Calculated properties

Mg1 O2 Sn1 (No. 59) by SevenNet-0 (machine-learned potential) → formation energy from the elements -1.71 eV/atom
LaCuGa3 (I4mm), +2% uniaxial strain along [110] by DFT-PBEsol (remark: doubtful) → σ (uniaxial, tension positive) 2.452 GPa